Calculated properties

* BaCuSeF (P4/nmm): r2SCAN+D3(BJ) average electron effective mass 0.42 m_e
* monoclinic ordered In0.8Al0.2N (Cm, No. 8): r²SCAN average electron effective mass 0.07 m_e
* rhombohedral InB3Al4N8 (R3m, No. 160): PBEsol average electron effective mass 0.59 m_e
* cubic ordered Cd0.25Hg0.75S (P-43m, No. 215): r²SCAN (remark: doubtful: the gap is so narrow that the bands may be inverted) average electron effective mass 0.03 m_e
* KO (Cmce), -1.5% uniaxial strain along [100]: LDA average electron effective mass 0.94 m_e
* monoclinic Zr3Sr2O8 (C2/m, No. 12), external pressure of 12 GPa: HSE06 average electron effective mass 1.13 m_e
* MgCuInTe3 (Cm): PBEsol average electron effective mass 0.07 m_e
* IrAsTe (Pca21): mBJ average electron effective mass 0.84 m_e
* monoclinic MoW3Se4Te4 (Cm, No. 8): r2SCAN+D3(BJ) (remark: doubtful) average electron effective mass 0.51 m_e
* NaBrF6 (R-3m): optB88-vdW (remark: doubtful) average electron effective mass 2.50 m_e
* cubic Ga2ZnS4 (Fd-3m, No. 227): r²SCAN average electron effective mass 0.41 m_e
* orthorhombic C14H9I (Pnma, No. 62): HSE06+D3(BJ) average electron effective mass 1.94 m_e
* RbLiMoO4 (P31c), +1% biaxial strain in the (0001) plane, other dimensions held: r²SCAN (remark: doubtful) average electron effective mass 4.40 m_e
* rhombohedral HfSrS3 (R-3, No. 148): LDA average electron effective mass 0.86 m_e
* orthorhombic Sn2Pb5S7 (Immm, No. 71): r²SCAN (remark: doubtful: the gap is so narrow that the bands may be inverted) average electron effective mass 0.12 m_e
* Mg3Al2SiO8 (Cm), +1% biaxial strain in the (010) plane, other dimensions held: r²SCAN average electron effective mass 0.37 m_e
* triclinic C4H6N4O3Se2 (P-1, No. 2), external pressure of 2 GPa: r2SCAN+rVV10 average electron effective mass 2.12 m_e
* monoclinic C16H6S6 (C2/c, No. 15): r2SCAN+D3(BJ)-ATM average electron effective mass 3.11 m_e
* triclinic C12H16Cl4N2O6Pt (P-1, No. 2), external pressure of 8 GPa: rVV10 (remark: doubtful: the cell isn't fully relaxed) average electron effective mass 1.25 m_e
* Ca2ScAgS4 (P2/m): PBEsol (remark: doubtful) average electron effective mass 0.54 m_e
* cubic CaSiO3 perovskite (Pm-3m, No. 221), under uniaxial strain of -4.5% in the [001] direction, other dimensions fixed: LDA (VWN) average electron effective mass 0.46 m_e
* 15R-SiC (R3m, No. 160), [11-20], [1-100] shear strain component = +1.5%: PBEsol average electron effective mass 0.34 m_e; vs experimental value: unstrained SiC (15R, R3m): electron mass 1 m_e
* orthorhombic Zn2PbO3 (Immm, No. 71), external pressure of 5 GPa: r²SCAN average electron effective mass 0.86 m_e
* C10H8Cl2CuI2N2 (P-1), +1% uniaxial strain along [100]: HSE06+D3(BJ) (remark: doubtful) average electron effective mass 2.97 m_e